DFT results

bare hexagonal La2O3(0001), O atom (in CHO2; bonded to C, and to La of the surface; accepting an H bond from O) of reacted HCOOH (split into CHO2 (on La) and H (on O)), coverage 0.83 per nm² by r²SCAN ΔSCF on r²SCAN+rVV10 geometries (remark: not checked against measurements; other products may be lower) → ΔBE_initial(O 1s) vs. O bonded to C in HCOOH(g) -0.55 eV